{"formula": "C12H14N4O2", "sg": "No. 14", "case": "external pressure of 6 GPa", "xc": "r²SCAN", "calculated electronic band gap [eV]": 3.24}
{"formula": "Mn2NbZrGe2", "sg": "No. 99", "case": "with the lattice vectors of ZrNbV2Ge2", "xc": "GGA-PBEsol", "calculated electronic band gap [eV]": 0.00}
{"formula": "AlTaF5", "sg": "No. 71", "xc": "GGA-PBEsol", "remark": "doubtful: a missing or small moment may come from starting with too little spin, or none", "calculated electronic band gap [eV]": 0.00}
{"formula": "AgRuF6", "sg": "No. 163", "xc": "evGW@r²SCAN", "calculated electronic band gap [eV]": 6.04}